DFT results

Formula  Case  Method  Remark  Result
Re substituting for Mo at the Σ5 (310)[001] symmetric tilt grain boundary in bcc Mo  1 Re atom per 0.31 nm² of GB, loaded normal to the GB at 0 K, lateral dimensions fixed, 52-site bicrystal, minimum width 5.2 Å, GB spacing 13 Å, strain relative to the clean bicrystal length, tension positive  RPBE  not fully relaxed  normal stress (at 13.5% strain) 17.0 GPa; normal stress (at 15% strain) 16.0 GPa
fcc Cu Σ5(310)[001] symmetric tilt grain boundary with substitutional Pb  1 Pb atom per 0.20 nm² of GB, loaded normal to the GB at 0 K, lateral dimensions fixed, 40-site bicrystal, minimum width 3.6 Å, GB spacing 12 Å, strain relative to the clean bicrystal length, tension positive  DFT (r2SCAN)  -  normal stress (at 0% strain) -7.3 GPa; normal stress (at 3% strain) -1.7 GPa; normal stress (at 6% strain) 3.0 GPa; normal stress (at 9% strain) 6.6 GPa; normal stress (at 12% strain) 9.2 GPa; normal stress (at 15% strain) 11.0 GPa
the Σ3 (111)[1-10] symmetric tilt grain boundary in CsCl-type NiAl  pulled along its normal at 0 K with the lateral lattice held, 32-site bicrystal 4.0 Å across at its narrowest with boundaries 14 Å apart, 450 eV cutoff, strain counted from the clean bicrystal's length, tension positive  RPBE  not fully relaxed  normal stress (at 18.75% strain) 13.9 GPa; normal stress (at 19.5% strain) 14.3 GPa; normal stress (at 21% strain) 14.1 GPa
the Σ7 (321)[-111] symmetric tilt grain boundary in fcc Au  pulled along its normal at 0 K with the lateral lattice held, 44-site bicrystal 5.1 Å across at its narrowest with boundaries 12 Å apart, 450 eV cutoff, strain counted from the clean bicrystal's length, tension positive  DFT-PBEsol  not fully relaxed  normal stress (at 17.25% strain) 9.9 GPa; normal stress (at 18% strain) 10.2 GPa